| crystal | symmetry | system | theory | result |
|---|---|---|---|---|
| In4As3N | Pm-3m | - | PET-OMAD-S (machine-learned potential) | formation energy 0.3 eV/atom |
| Pd2SrGe2 | I4/mmm | (100) surface, 8.7 Å film | PBEsol | work function 3.9 eV |